When C20H12F2N4O4 [No. 15] ((100) in-plane biaxial strain of +1%) is calculated with LDA, the calculated VBM–CBM gap is 1.42 eV.

We ran HSE on Sc2HfZr3Al6 [No. 5] (Imm2 ordered phase, 33% dissimilar pairs) and found that its calculated VBM–CBM gap is 0.00 eV.

When β-MoSi2 [No. 180] (-1% uniaxial deformation along [11-20]) is calculated with HSE, the calculated VBM–CBM gap is 0.52 eV.

When TiO [No. 189] ((0001)-plane biaxial strain: +1.5%, cell clamped out of plane) is calculated with HSE03, the calculated VBM–CBM gap is 0.00 eV.

Measurements on unstrained AgGaS2 (I-42d) find a band gap of 2.62 eV (298 K). We ran r²SCAN0 on chalcopyrite AgGaS2 [I-42d] (+3.6% biaxial strain in the (100) plane) and found that its calculated VBM–CBM gap is 3.09 eV.

When VSCl [No. 12] is calculated with r²SCAN+rVV10, the calculated VBM–CBM gap is 0.00 eV.

Experiment gives PbSe (cubic, Fm-3m) at ambient pressure a band gap of 0.27 eV (300 K). When PbSe [Pm-3m] (at 6 GPa) is calculated with HSE, the calculated VBM–CBM gap is 0.00 eV.

When Sc4Pd4SnPb [P4/mnc] is calculated with SOGGA11, the calculated VBM–CBM gap is 0.00 eV.

When Hf4NiGaN2 [No. 187] is calculated with PBEsol+DMFT, the calculated VBM–CBM gap is 0.00 eV.

We ran r²SCAN on Fe2NiZnC [No. 123] (same cell size and shape as Fe2NiZnN) and found that its calculated VBM–CBM gap is 0.00 eV.

We ran HSE on GeSi2 [No. 164] ((0001)-plane biaxial strain: +2.4%, cell clamped out of plane) and found that its calculated VBM–CBM gap is 0.78 eV.

We ran mBEEF on Nb2PtCo3 [No. 166] and found that its calculated VBM–CBM gap is 0.00 eV.